CeSbTe in P4/nmm, (100) surface, 8.6 Å film
functional: SevenNet-0 (machine-learned potential)
surface energy σ: 0.58 J/m²

Ag5CaLa4 in No. 123, (110) surface plane, t_film = 10.5 Å
functional: PET-MAD-S 1.6 (machine-learned potential)
surface energy σ: 0.74 J/m²